DFT results

[SevenNet-0+D3(BJ) (machine-learned potential)] B1 caesium fluoride, neutral V_{F} defect, 32-atom cell, F-rich: formation energy E_f = 3.77 eV
[optB88-vdW] indium monophosphide (InP) in I-4m2, neutral V_{P} defect, under +2% of biaxial strain in the (001) plane, 32-atom cell, In-rich (remark: doubtful: it includes the strain energy of another functional's geometry): formation energy E_f = 1.82 eV
[DFT (LDA)] Ga2AlP3 in P3m1, neutral V_{Al} defect, 24-atom cell, from the pure elements (remark: doubtful): formation energy E_f = 4.59 eV
[r2SCAN+D3(BJ)] Ca2Ge in Fm-3m, neutral Ca interstitial, 48-atom cell, Ge-rich (remark: doubtful: it includes the strain energy of another functional's geometry): formation energy E_f = 1.82 eV